At the HSE06 level, the (010) surface of Ga2PAs in P21/m (9.8 Å film) shows an EA of 3.99 eV.